Crystal; Space group; Case; Functional; Longest I bond length in the first coordination shell [Å]; Volumetric strain [%]
B2Br3I3; Pm; at a pressure of 8 GPa; HSE06+D3; 2.085; -38.32
CI2Se4; Pna21; at 2 GPa; HSE06+D3; 2.824; -14.82